Computed values

r2SCAN+rVV10//rev-vdW-DF2 gives gaseous Ga2(C6H12NO)2(Me)4 in the saturated vapor over solid Ga2(C6H12NO)2(Me)4 (C6H12NO has SMILES CC([O-])=NC(C)(C)C) (molecular crystal, space group P-1, hypothetical packing copied from the Al analogue) (remark: the same calculation in rev-vdW-DF2 missed its lab check on differences between like compounds; melting and decomposition are ignored; a free molecule has an imaginary mode) a mole fraction at the temperature giving a vapor pressure of 1 Torr of 0.00032.
HSE predicts that a Cr(Si) center in 4H-silicon carbide (4H polytype, charge +1, spin 1/2, on the hexagonal site of Si, about C1 symmetry, nucleus: Si with 4 C at 1.87 to 1.91 Å, 3.1 Å from the atom with the most spin, the higher in isotropic coupling's size of 2 such) (remark: the isotropic part lacks core polarization) has an isotropic hyperfine constant a(²⁹Si) of -17.1 MHz and a silicon-29 dipolar hyperfine coupling constant (A∥ − A_iso)/2 of -2.00 MHz.